First-principles data

an isolated neutral Tc–Bi atom pair (lowest-energy state found, zero impact parameter, as a function of c.m. collision energy) was studied in scalar-relativistic CCSD(T) (remark: not checked against measurements; lacks spin-orbit coupling, which matters here; less sure, as one determinant describes the pair poorly), where its closest-approach distance at 10 eV equals 1.797 Å and its closest-approach distance at 30 eV equals 1.568 Å. Within scalar-relativistic Hartree-Fock, an isolated neutral Li–Bi atom pair (lowest-energy state found, zero impact parameter, as a function of c.m. collision energy) (remark: not checked against measurements) is found to have a closest-approach distance at 300 eV of 0.576 Å, a closest-approach distance at 1000 eV of 0.370 Å and a closest-approach distance at 3000 eV of 0.230 Å. Within scalar-relativistic Hartree-Fock, an isolated neutral Cl–Ge atom pair (lowest-energy state found, zero impact parameter, as a function of c.m. collision energy) (remark: not checked against measurements) is found to have a closest-approach distance at 1000 eV of 0.512 Å and a closest-approach distance at 3000 eV of 0.3385 Å. Within scalar-relativistic Hartree-Fock, an isolated neutral Zn–La atom pair (lowest-energy state found, zero impact parameter, as a function of c.m. collision energy) (remark: not checked against measurements) is found to have a closest-approach distance at 1000 eV of 0.652 Å and a closest-approach distance at 3000 eV of 0.4637 Å.